r2SCAN+D4 gives a neutral Ga-on-Se antisite (site 1 of 2) in Ga3AlSe2S2 in P3m1 (32-atom cell, from the pure elements) (remark: doubtful: it includes the strain energy of another functional's geometry) a defect formation energy of 3.34 eV. SevenNet-l3i5 (machine-learned potential) predicts that a neutral magnesium-on-silicon antisite (next to 3 Cu and 6 Mg) in magnesium copper silicide MgCuSi in P31m (27-atom cell, chemical potentials of the pure elements) has a defect formation energy of 0.95 eV. r²SCAN predicts that a neutral platinum vacancy (4-fold site) in intermetallic Ca2Pt3CuAl4 in P-4m2 (30-atom cell, chemical potentials of the pure elements) has a defect formation energy of 2.45 eV. HSE predicts that a neutral hydrogen interstitial in beta-KSiH3 in Pnma (40-atom cell, chemical potentials of the pure elements) has a defect formation energy of 0.95 eV. HSE predicts that a neutral Ga-on-Sn antisite (4-fold site) in Sr2Cu4GaSn3 in P-4m2 (30-atom cell, from the pure elements) (remark: doubtful: it includes the strain energy of another functional's geometry) has a defect formation energy of 0.08 eV. optB88-vdW predicts that a neutral hydrogen interstitial in magnesium zinc oxide MgZn2O3 in I-4m2 (30-atom cell, chemical potentials of the pure elements) (remark: doubtful: it includes the strain energy of another functional's geometry) has a defect formation energy of 1.80 eV. GGA-PBEsol gives a neutral Ga-on-As antisite (site 3 of 5) in Ga7PAs5Sb in Cm (42-atom cell, from the pure elements) (remark: doubtful) a defect formation energy of 1.80 eV. MACE-MPA-0 (machine-learned potential) gives a neutral tellurium vacancy in tantalum palladium telluride TaPd6Te in P4/mmm (32-atom cell, chemical potentials of the pure elements) a defect formation energy of 1.21 eV. r2SCAN+D3(BJ) gives a neutral Zr vacancy (site 1 of 2) in Zr2GaN in R3m (28-atom cell, from the pure elements) a defect formation energy of 3.74 eV. HSE predicts that a neutral gallium vacancy in intermetallic Sc4Ru2NiGa in R-3m (32-atom cell, chemical potentials of the pure elements) (remark: doubtful: it includes the strain energy of another functional's geometry) has a defect formation energy of 1.83 eV. MACE-MPA-0 (machine-learned potential) predicts that a neutral Te interstitial in La2BiSbTe2 in P-4m2 (24-atom cell, from the pure elements) has a defect formation energy of 2.75 eV. MACE-MPA-0 (machine-learned potential) gives a neutral iodine interstitial in cesium manganese iodide Cs3MnI5 in I4/mcm (36-atom cell, chemical potentials of the pure elements) a defect formation energy of 0.00 eV. MACE-MPA-0 (machine-learned potential) predicts that a neutral manganese vacancy in manganese tungsten nitride MnWN2 in P6_3/mmc (32-atom cell, chemical potentials of the pure elements) has a defect formation energy of 0.11 eV. LDA gives a neutral carbon interstitial in intermetallic Ag5Al4 in I4/mmm (aluminum-rich, 27 atoms/cell) (remark: doubtful: it includes the strain energy of another functional's geometry) a defect formation energy of 1.77 eV. AM05 gives a neutral oxygen interstitial in CdZn5S5Se in R3 (24-atom cell, chemical potentials of the pure elements) (remark: doubtful: it includes the strain energy of another functional's geometry) a defect formation energy of 0.12 eV. GGA-PBEsol gives a neutral gallium vacancy (site 2 of 3) in gallium aluminum nitride Ga2AlN3 in P-4m2 (48-atom cell, chemical potentials of the pure elements) a defect formation energy of 7.49 eV.